Computed values

DFT (PBE) run on LiMg₆GaO₈ (P4/mmm), -2% axial strain in the [110] direction finished: mean atomic volume = 9 Å³/atom